Computed values

GFN1-xTB (tight binding) gives titanium germanide (Ti8Ge) (I4/mmm, #139) (-1% uniaxial strain along [110]) an atomic volume of 17.2 Å³ per atom. HSE12s gives Sr3Ir7Cu2 (R-3m) (at 2.5 GPa) an atomic volume of 17.5 Å³ per atom. MACE-MPA-0 (machine-learned potential) gives intermetallic LaPtAu2 (C2/c, #15) (+2.4% uniaxial strain along [100]) an atomic volume of 22.3 Å³ per atom. PET-OMat-S (machine-learned potential) predicts that BiNiIrSrSb (P4/nmm, #129) has an atomic volume of 22.4 Å³ per atom.